DFT results

According to AMSET (on r2SCAN's bands), B3KSi (space group R-3m) (wavelength: 355, thickness: 2000, diameter: 50, bias: 3, gap: HSE06, bands: semilocal) has a μn (photodiode) of 245.1 cm² V⁻¹ s⁻¹ and a μp in the photodiode of 149.5 cm² V⁻¹ s⁻¹. According to AMSET (on r2SCAN's bands), MgO5Sn2 (space group Cmcm) (wavelength: 266, thickness: 1000, diameter: 30, bias: 2, gap: HSE06, bands: semilocal) has a μn (photodiode) of 170.3 cm² V⁻¹ s⁻¹ and a μp in the photodiode of 9.5 cm² V⁻¹ s⁻¹. At the AMSET (on r2SCAN's bands) level, Na3O18Sb3Te2W (space group P3) (wavelength: 248, thickness: 2000, diameter: 80, bias: 5, gap: HSE06, bands: semilocal) shows a μn (photodiode) of 79.2 cm² V⁻¹ s⁻¹ and a μp in the photodiode of 6.0 cm² V⁻¹ s⁻¹. At the AMSET (on r2SCAN's bands) level, ordered Sn0.5Si0.5O2 (space group P-1) (wavelength: 248, thickness: 2000, diameter: 80, bias: 5, gap: HSE06, bands: semilocal) shows a μn (photodiode) of 69.0 cm² V⁻¹ s⁻¹ and a μp in the photodiode of 2.5 cm² V⁻¹ s⁻¹. According to AMSET (on r2SCAN's bands), O8Sb2Te (space group P21/c) (wavelength: 266, thickness: 1200, diameter: 40, bias: 3, gap: HSE06, bands: semilocal) has a μn (photodiode) of 146.5 cm² V⁻¹ s⁻¹ and a μp in the photodiode of 5.0 cm² V⁻¹ s⁻¹. At the AMSET (on r2SCAN's bands) level, KO2Tm (space group R-3m) (wavelength: 213, thickness: 1200, diameter: 40, bias: 3, gap: HSE06, bands: semilocal) shows a μn (photodiode) of 36.4 cm² V⁻¹ s⁻¹ and a μp in the photodiode of 7.2 cm² V⁻¹ s⁻¹. According to AMSET (on HSE06's bands), ordered CdSn0.25Ge0.5Si0.25As2 (space group P2) has a μn (photodiode) of 5616.4 cm² V⁻¹ s⁻¹ and a μp in the photodiode of 421.9 cm² V⁻¹ s⁻¹. According to AMSET (on r2SCAN's bands), O12SnTh5 (space group Pca21) (wavelength: 248, thickness: 2000, diameter: 80, bias: 5, gap: HSE06, bands: semilocal, shift: 0.34) (remark: with an input set by hand) has a μn (photodiode) of 66.9 cm² V⁻¹ s⁻¹ and a μp in the photodiode of 6.8 cm² V⁻¹ s⁻¹. According to AMSET (on r2SCAN's bands), P4PdSi3 (space group I-42m) (wavelength: 630, thickness: 600, diameter: 10, bias: 0.5, gap: HSE06, bands: semilocal) has a μn (photodiode) of 225.6 cm² V⁻¹ s⁻¹ and a μp in the photodiode of 128.1 cm² V⁻¹ s⁻¹. According to AMSET (on r2SCAN's bands), O16PbSn7 (space group Cmmm) has a μn (photodiode) of 275.5 cm² V⁻¹ s⁻¹ and a μp in the photodiode of 12.1 cm² V⁻¹ s⁻¹. At the AMSET (on r2SCAN's bands) level, Al2As4GaTl (space group Pmn21) shows a μn (photodiode) of 468.3 cm² V⁻¹ s⁻¹ and a μp in the photodiode of 162.5 cm² V⁻¹ s⁻¹. According to AMSET (on r2SCAN's bands), SSe2 (space group C2) (wavelength: 405, thickness: 500, diameter: 20, bias: 1.2, gap: HSE06, bands: semilocal) has a μn (photodiode) of 94.1 cm² V⁻¹ s⁻¹ and a μp in the photodiode of 45.7 cm² V⁻¹ s⁻¹.